Compound & Symmetry & System & Theory & Result \\
\hline
trigonal ZnCoLa & P31m & - & PBEsol & average DOS within approximately ±0.4 eV of the Fermi level 0.783 states/eV per atom \\
Sc5Co4Ni & P4/mmm & Ru substituting for Co (site 1 of 2), 1 in 16 & r²SCAN & average DOS within approximately ±0.4 eV of the Fermi level 0.450 states/eV per atom; spin polarisation near the Fermi level 4.58 %; net spin magnetic moment per cell 4.555 Bohr magnetons; maximum local spin moment 1.158 Bohr magnetons \\
monoclinic TaZrHf₂S₈ & P2/m & Nb on the Hf site (site 1 of 2), 1 out of 4 & r2SCAN+D3(BJ)+SOC & average DOS within approximately ±0.4 eV of the Fermi level 0.365 states/eV per atom \\
tetragonal Rh₄La₂MgSi₃ & P4̄m2 & neutral missing Si atom (5-fold site), 30 atoms per supercell & HSE06 & average DOS within approximately ±0.4 eV of the Fermi level 0.400 states/eV per atom \\
trigonal Mo₃TiN₄ & P3m1 & C on the N site (site 1 of 8), doped with 4.17% carbon & r2SCAN+D3(BJ) & average DOS within approximately ±0.4 eV of the Fermi level 0.396 states/eV per atom \\
trigonal Pt₂SrSi & P3₂12 & Ca on the Sr site, 1 out of 9 & mBEEF & average DOS within approximately ±0.4 eV of the Fermi level 0.361 states/eV per atom \\
SnPt7Al4 & Cm & middle pair & HISS & average DOS within approximately ±0.4 eV of the Fermi level 0.234 states/eV per atom \\
tetragonal PdV₂ & P4/nmm & neutral Pd on the vanadium site (next to 4 Pd and 4 V), 24 atoms per supercell & PBEsol & average DOS within approximately ±0.4 eV of the Fermi level 0.976 states/eV per atom \\
Ta3Nb8 & C2/m & Hf substituting for Ta (site 1 of 2), 16.7% Hf & PBEsol & average DOS within approximately ±0.4 eV of the Fermi level 1.393 states/eV per atom \\
triclinic W₈Ta₄PS₁₉Se₄ & P1 & - & OFR2 & average DOS within approximately ±0.4 eV of the Fermi level 0.410 states/eV per atom \\
tetragonal Ga₂ZnCuLa & I4̄m2 & neutral missing Ga atom, 25 atoms per supercell & LDA & average DOS within approximately ±0.4 eV of the Fermi level 0.526 states/eV per atom \\
tetragonal Ni₂ZnSe₄ & I4₁/amd & - & OFR2 & average DOS within approximately ±0.4 eV of the Fermi level 0.632 states/eV per atom \\